{"compound": "zinc blende boron nitride", "system": "O-C pair (O_N–C_B), charge +1, spin 1/2, about C3v symmetry, nucleus: B with 4 N at 1.54 to 1.58 Å, 2.33 Å from the atom with the most spin, mean of 3 alike", "method": "r2SCAN on HSE06 geometries", "remark": "in a test radical the isotropic part was over 25% off the all-electron value", "isotropic hyperfine parameter a for ¹¹B [MHz]": 27.3, "A_dip(¹¹B) (A∥ = A_iso + 2A_dip) [MHz]": 2.49}